Calculated properties

Compound  Theory  Interface energy [J/m²]
Lu<sub>3</sub>Si<sub>5</sub> deposited on Si(110)  r²SCAN  0.79